Simulation summary

When a neutral B vacancy defect (site 2 of 3) in hP12-WB2 (P63/mmc) (48-atom supercell, B-rich conditions) is calculated with GGA-PBEsol, the defect formation enthalpy ΔHf is -0.44 eV.

We ran MACE-MPA-0 (machine-learned potential) on a neutral Ta vacancy defect in TaW (Cmmm) (32-atom supercell, W-rich conditions) and found that its defect formation enthalpy ΔHf is 3.56 eV.

We ran optB88-vdW on neutral interstitial H in diamond-cubic Ge (Fd-3m) (32-atom cell, μi = μi(pure element)) (remark: doubtful: it includes the strain energy of another functional's geometry) and found that its defect formation enthalpy ΔHf is 1.82 eV.

When a neutral P vacancy defect in NbP (P-6m2) (36-atom supercell, Nb-rich conditions) is calculated with MACE-MPA-0 (machine-learned potential), the defect formation enthalpy ΔHf is 1.37 eV.

When a neutral Ge vacancy (site 2 of 2) in SnGe2S3 (P3m1) (24-atom cell, from the pure elements) is calculated with GGA-PBEsol, the defect formation enthalpy ΔHf is 0.41 eV.

We ran MACE-MPA-0 (machine-learned potential) on a neutral O vacancy defect (next to 1 Ge and 2 Mg) in MgGeO3 (C2/m) (30-atom cell, μi = μi(pure element)) and found that its defect formation enthalpy ΔHf is 3.97 eV.

When a neutral In vacancy in ScCu2InO4 (P-3m1) (32-atom cell, from the pure elements) is calculated with revPBE (remark: doubtful: it includes the strain energy of another functional's geometry), the defect formation enthalpy ΔHf is 5.56 eV.

We ran GGA-PBEsol on a neutral Sn vacancy in SnGe2N4 (P21/m) (28-atom cell, from the pure elements) and found that its defect formation enthalpy ΔHf is 8.04 eV.

When a neutral Mg vacancy (4-fold site) in MgGa2O4 (R3m) (28-atom cell, from the pure elements) is calculated with GGA-PBE (remark: doubtful: it includes the strain energy of another functional's geometry), the defect formation enthalpy ΔHf is 8.75 eV.

We ran PET-OMat-S (machine-learned potential) on a neutral N vacancy (next to 3 Cr) in HfNbCrN3 (P3m1) (24-atom cell, from the pure elements) and found that its defect formation enthalpy ΔHf is 1.15 eV.

We ran GGA-PBEsol on a neutral S vacancy defect (site 6 of 8) in ordered Mg0.375Zn0.625S (Pm) (32-atom cell, μi = μi(pure element)) and found that its defect formation enthalpy ΔHf is 3.88 eV.

We ran PET-MAD-S 1.6 (machine-learned potential) on a neutral W antisite on the Ta site in TaWAl6 (P4/mmm) (32-atom cell, μi = μi(pure element)) and found that its defect formation enthalpy ΔHf is 0.59 eV.

We ran PBE+D3 on a neutral Ca interstitial in rock-salt CaTe (32-atom supercell, Te-rich conditions) (remark: doubtful: it includes the strain energy of another functional's geometry) and found that its defect formation enthalpy ΔHf is 7.03 eV.

When a neutral Ge vacancy defect (next to 1 Pd, 5 Pt and 2 Si) in Pt3PdGe2Si2 (Pm) (32-atom cell, μi = μi(pure element)) is calculated with r2SCAN meta-GGA (remark: doubtful: it includes the strain energy of another functional's geometry), the defect formation enthalpy ΔHf is 0.55 eV.

When a neutral Hf vacancy defect in HfTeS2 (P21/m) (32-atom cell, μi = μi(pure element)) is calculated with r2SCAN+D3(BJ), the defect formation enthalpy ΔHf is 6.76 eV.

We ran GGA-PBE on a neutral Ge vacancy defect (site 1 of 2) in a sheet of GeAsSe (24-atom cell, μi = μi(pure element)) and found that its defect formation enthalpy ΔHf is 2.25 eV.